Computed values

| formula | method | largest local spin magnetic moment μ_spin [μ_B] |
|---|---|---|
| B2 cobalt monosilicide | r2SCAN | 0.979 |